First-principles data

Task: estimate the rev-vdW-DF2 result for the reaction WO2I2* → WOI2* + O* on W(110).
Answer: W-O distance in the transition state (breaking bond) 2.48 Å, magnitude of the transition state's imaginary frequency (rigid slab) 54 cm-1, net Bader charge on the adsorbate in the transition state -1.95 e and zero-point correction to the forward barrier -0.04 eV

Task: estimate the HSE06 on r2SCAN geometries result for a Zn atom (bonded to 3 O; 3.94 Å from the defect) at an O vacancy (charge +2; the missing O was bonded to 1 In and 3 Zn; nearest metals Zn at 2.0 Å, Zn at 2.2 Å, In at 2.4 Å, Zn at 2.7 Å and Zn at 3.3 Å) in amorphous In-Zn oxide (In:Zn = 1:2) (remark: such values missed their lab check; a learned potential made the glass; includes a lasting rearrangement of the glass).
Answer: quadrupole coupling C_Q of ⁶⁷Zn 49.3 MHz

Q: What does ωB97M-V//r2SCAN+rVV10 with a CCSD(T) cluster correction give for the reaction GeH3* → GeH* + H2(g) (elimination from an adsorbed fragment; the group's H leaves with one of its own H atoms) at two bonded surface atoms (Ge-GeH3 and Ge-H) on otherwise H-covered Ge(110) (1.36 nm² cell) (remark: not checked against measurements; a higher saddle may lie on the way; a lower path may exist; the saddle covers only part of the step; the surface rearranged as it relaxed)?
A: The activation barrier is 1.92 eV and the reverse barrier (from the adsorbed products) is 0.44 eV.

Task: estimate the ωB97M-V//ωB97X-D3(BJ) result for gaseous NiHCl (name: chlorohydridonickel) (remark: the singlet is spin-contaminated, so the true gap may differ much).
Answer: electronic energy of the singlet relative to the triplet 0.51 eV